Simulation summary

When a free-standing (101) slab of polar orthorhombic (Pca21) Hf0.5Zr0.5O2 with 8 cation layers (polar axis: c, ordering: alternate Hf and Zr planes, adsorbate loading per face: 1 H2O per 37 Å²) is calculated with r2SCAN on r2SCAN+rVV10 geometries (remark: not checked against measurements), the ΔE_bulk of the parent phase relative to the m-phase (P21/c) is 54.6 meV per cation. When a slab model of the tetragonal ZrO2 (110) surface (P42/nmc, free-standing, 6 cation layers) (indexed with a = 3.6 Å, b = 3.6 Å, c = 5.2 Å, coverage of 1 NH3 per 26 Å² on each surface) is calculated with LDA on r2SCAN+rVV10 geometries (remark: not checked against measurements), the ΔE_bulk of the parent phase relative to the m-phase (P21/c) is 54.7 meV per cation. We ran one-shot HSE06 on r2SCAN+rVV10 orbitals and geometries on a free-standing (001) film of 6 cation layers cut from tetragonal (P42/nmc) HfO2 (indexed on a 3.6 × 3.6 × 5.2 Å cell, with 1 × (O replaced by 2 Cl) on each face per 25 Å² cell) (remark: not checked against measurements) and found that its ΔE_bulk of the parent phase relative to the m-phase (P21/c) is 155.5 meV per cation.